Calculated properties

CuZr2, (001) film, about 11 Å thick, with Al for the outermost Zr | optB86b-vdW | density of electronic states g(E) within roughly 0.2 eV on either side of the Fermi level 0.502 states/eV per atom
(1 1 0) ordered TiGa0.5Al0.5 surface (space group Pmmm, no. 47), 9.3 Å thin film | DFT (LDA) | density of electronic states g(E) within roughly 0.2 eV on either side of the Fermi level 1.157 states/eV per atom
(0 0 1) RuNiGe2 surface (space group P21/m, no. 11), 18.9 Å thin film | DFT (PBE) | density of electronic states g(E) within roughly 0.2 eV on either side of the Fermi level 0.399 states/eV per atom
(1 0 0) In2AlNSb2 surface (space group I-4m2, no. 119), 8.2 Å thin film | DFT (r2SCAN) | density of electronic states g(E) within roughly 0.2 eV on either side of the Fermi level 0.134 states/eV per atom
W3Ge2Si4 (space group C2/m, no. 12) | RPBE (remark: doubtful) | density of electronic states g(E) within roughly 0.2 eV on either side of the Fermi level 0.121 states/eV per atom
ordered NiSe0.5Te0.5 (space group R3m, no. 160), isolated sheet, 1-layer-thick film | optB88-vdW | density of electronic states g(E) within roughly 0.2 eV on either side of the Fermi level 0.957 states/eV per atom
(1 1 0) B33 ZrNi surface (space group Cmcm, no. 63), 6.3 Å thin film | DFT (PBE) | density of electronic states g(E) within roughly 0.2 eV on either side of the Fermi level 0.989 states/eV per atom
MnRhP4 (space group P2/m) | PBE+rVV10L | density of electronic states g(E) within roughly 0.2 eV on either side of the Fermi level 0.292 states/eV per atom | degree of spin polarisation around EF -34.91 % | maximum local spin moment 0.172 μ_B
alpha-Sr2VO4 (space group I4/mmm) | DFT (r2SCAN) | density of electronic states g(E) within roughly 0.2 eV on either side of the Fermi level 0.280 states/eV per atom | degree of spin polarisation around EF 96.92 % | maximum local spin moment 0.794 μ_B
(1 1 0) CsCl-type ScAg surface, 9.6 Å thin film | PBE+SOC | density of electronic states g(E) within roughly 0.2 eV on either side of the Fermi level 1.063 states/eV per atom
Ta2CSe (space group Imm2, no. 44) | LDA+SOC | density of electronic states g(E) within roughly 0.2 eV on either side of the Fermi level 0.176 states/eV per atom | avg. Fermi velocity vF 3.203 10⁵ m/s
HfSeTe (space group P3m1, no. 156), isolated sheet, 4 layers thick | LDA (VWN) | density of electronic states g(E) within roughly 0.2 eV on either side of the Fermi level 0.238 states/eV per atom
(0 0 1) face-centered cubic Au surface, 12.4 Å thin film | revPBE+D3(BJ) | density of electronic states g(E) within roughly 0.2 eV on either side of the Fermi level 0.273 states/eV per atom
CuZn, (110)-oriented film, thickness ≈ 8 Å, Ti substituted for the outermost Cu | DFT (LDA) | density of electronic states g(E) within roughly 0.2 eV on either side of the Fermi level 1.071 states/eV per atom
HfNiGeSi (space group Pmn21), (100) surface, 3.9 Å film | DFT (LDA) (remark: doubtful) | density of electronic states g(E) within roughly 0.2 eV on either side of the Fermi level 0.405 states/eV per atom
Ni3Sb (space group Pmmn), (100) surface, 4.3 Å film | vdW-DF2 (remark: doubtful) | density of electronic states g(E) within roughly 0.2 eV on either side of the Fermi level 1.099 states/eV per atom
ZrSi2 (space group Cmcm), (001) surface, 3.7 Å film | DFT (LDA) | density of electronic states g(E) within roughly 0.2 eV on either side of the Fermi level 0.580 states/eV per atom
SiO2, (110)-oriented film, thickness ≈ 9 Å, Se substituted for the outermost O | DFT (PBEsol) (remark: doubtful) | density of electronic states g(E) within roughly 0.2 eV on either side of the Fermi level 0.135 states/eV per atom
(0 0 1) rock-salt HfN surface (space group Fm-3m, no. 225), 6.7 Å thin film | DFT (LDA) | density of electronic states g(E) within roughly 0.2 eV on either side of the Fermi level 0.321 states/eV per atom
(0 1 0) TiTaO4 surface (space group Cmmm, no. 65), 10.1 Å thin film | r2SCAN+rVV10 | density of electronic states g(E) within roughly 0.2 eV on either side of the Fermi level 0.347 states/eV per atom | degree of spin polarisation around EF 88.06 % | maximum local spin moment 0.625 μ_B
(0001) Cu3Sn surface (space group P63/mmc, no. 194), 4.2 Å thin film | vdW-DF-cx | density of electronic states g(E) within roughly 0.2 eV on either side of the Fermi level 0.511 states/eV per atom
Mg2AgZn (space group Fm-3m, no. 225) | DFT (r2SCAN) | density of electronic states g(E) within roughly 0.2 eV on either side of the Fermi level 0.257 states/eV per atom | avg. Fermi velocity vF 13.27 10⁵ m/s
(1 0 0) PdNiGe2 surface (space group Pmn21, no. 31), 3.5 Å thin film | DFT (LDA) | density of electronic states g(E) within roughly 0.2 eV on either side of the Fermi level 0.611 states/eV per atom
(11-20) FePd surface (space group R-3m, no. 166), 4.0 Å thin film | DFT (PBE) | density of electronic states g(E) within roughly 0.2 eV on either side of the Fermi level 0.952 states/eV per atom | degree of spin polarisation around EF -64.31 % | maximum local spin moment 3.116 μ_B
(1 1 1) face-centered cubic Pd surface, 6.7 Å thin film | DFT (PBEsol) | density of electronic states g(E) within roughly 0.2 eV on either side of the Fermi level 2.439 states/eV per atom
(0 0 1) Ni3Sn4 surface (space group C2/m, no. 12), 15.3 Å thin film | DFT (LDA) | density of electronic states g(E) within roughly 0.2 eV on either side of the Fermi level 0.610 states/eV per atom
ordered Hf0.5Ti0.5Si (space group P21/m, no. 11) | DFT (r2SCAN) | density of electronic states g(E) within roughly 0.2 eV on either side of the Fermi level 0.241 states/eV per atom
(1 0 0) InAl6 surface (space group C2/m, no. 12), 14.2 Å thin film | DFT (PBE) | density of electronic states g(E) within roughly 0.2 eV on either side of the Fermi level 0.439 states/eV per atom
(10-10) YAgPb surface (space group P-62m, no. 189), 19.6 Å thin film | DFT (PBE) | density of electronic states g(E) within roughly 0.2 eV on either side of the Fermi level 0.282 states/eV per atom
Sc2CuGeN4 (space group P-6m2, no. 187) | DFT (PBEsol) | density of electronic states g(E) within roughly 0.2 eV on either side of the Fermi level 0.435 states/eV per atom
orthorhombic CoTe2 (space group Pnnm), (010) surface, 6.3 Å film | DFT (PBE) (remark: doubtful) | density of electronic states g(E) within roughly 0.2 eV on either side of the Fermi level 0.496 states/eV per atom | degree of spin polarisation around EF -37.27 % | maximum local spin moment 0.809 μ_B
(1 0 0) FePtPd2Ni2 surface (space group C2, no. 5), 6.5 Å thin film | DFT (r2SCAN) | density of electronic states g(E) within roughly 0.2 eV on either side of the Fermi level 0.867 states/eV per atom | degree of spin polarisation around EF -60.76 % | maximum local spin moment 3.374 μ_B